DFT results

formula & space group & functional & result \\
\hline
orthorhombic Cu2CaO4 & No. 53 & r²SCAN & effective mass of electrons along the crystallographic a axis 0.75 mₑ; c-axis electron effective mass 2.2 mₑ; me*[010] 27 mₑ \\
rhombohedral Sr2TeSe & No. 160 & r2SCAN+rVV10 & in-plane (ab) electron effective mass 0.46 mₑ; c-axis electron effective mass 0.90 mₑ \\
triclinic C12H20N2O6 & No. 2 & r2SCAN+rVV10 & electron m* at 10° relative to [11−1] 1.7 mₑ; conduction-band effective mass at 24° to the b direction 2.1 mₑ; electron m* at 27° relative to [1−11] 4.1 mₑ \\
RbLiPa2S5 & I4/mcm & r²SCAN & in-plane (ab) electron effective mass 7.7 mₑ; c-axis electron effective mass 8.7 mₑ \\
triclinic C9H10NO9Sm & No. 2 & r2SCAN+rVV10 & electron m* at 9° relative to [101] 11 mₑ; electron effective mass at 5° from the normal to the ac plane 23 mₑ \\
orthorhombic NaZnSiO4H & No. 19 & r²SCAN & c-axis electron effective mass 0.44 mₑ; me*[010] 0.46 mₑ; effective mass of electrons along the crystallographic a axis 0.48 mₑ \\
tetragonal Ca2Ba2Sb2O & No. 139 & r2SCAN+rVV10 & in-plane (ab) electron effective mass 0.15 mₑ; c-axis electron effective mass 1.1 mₑ \\
monoclinic NpCs2O2Se2 & No. 12 & r2SCAN+rVV10 & me*[010] 1.4 mₑ; c-axis electron effective mass 7.7 mₑ \\
LiCmSe2 & I41/amd & r²SCAN & in-plane (ab) electron effective mass 1.2 mₑ; c-axis electron effective mass 0.63 mₑ \\
monoclinic Ga2BaSi2O8 & No. 14 & r²SCAN & me* (21° from [001]) 0.46 mₑ; me*[010] 0.47 mₑ; CB effective mass me* at 21° from the a* direction 0.49 mₑ \\
monoclinic In2Na2Te3Se & No. 5 & r2SCAN+rVV10 & electron m* at 7° relative to [10−1] 0.22 mₑ; me*[010] 0.25 mₑ; me* (27° from c*) 0.26 mₑ \\
tetragonal ErKTe4 & No. 125 & r2SCAN+rVV10 & in-plane (ab) electron effective mass 0.42 mₑ; c-axis electron effective mass 7.0 mₑ \\